Computed values

When Mg6Y3ScCo4 in Cm is calculated with hybrid DFT (HSE06) (remark: doubtful: the reference from which the result counts may be unsound), the ΔE_mix vs. Cmmm Mg3Y2Co2 and Cmmm Mg3Sc2Co2 is 9.333 meV/atom.